Computed values

r2SCAN gives fcc Ir symmetric tilt Σ5 (210)/[001] GB with P solute (solute at the Ir site with the most free volume, 1 atom per 0.83 nm²) (remark: this method missed its lab check) a segregation energy relative to a substitutional site in bulk Ir (negative = favorable segregation) of -0.81 eV.

r2SCAN gives S at the coincidence interface of Ir(111) with Ti-terminated TiN(111) (one solute atom per 1.02 nm², matched at 16:13 surface cells, rotated by 13.9°, TiN strained by 0.8% and 0.8%) (remark: not checked against measurements; an idealized interface, with no sites tried inside the TiN) a lowest segregation energy, referenced to a substitutional site in bulk Ir (negative values favour segregation) of -1.01 eV.